Simulation summary

bare monoclinic-phase HfO₂ (-111) substrate, surface Hf atom (bonded to 6 O and H; 1.4 Å below the adsorbate-free surface's top heavy atom) beside intact adsorbed SiHMe3, surface concentration Γ = 0.76 nm⁻² / HSE06 ΔSCF on r2SCAN+rVV10 geometries (remark: its lab check passed, but had no case like this; its calibration, in a metal, may not carry over; less sure for a transition metal in a compound) / Hf 4f7/2 BE (vs. E_vac of the adsorbate-free surface, one-point calibration to experiment): 21.61 eV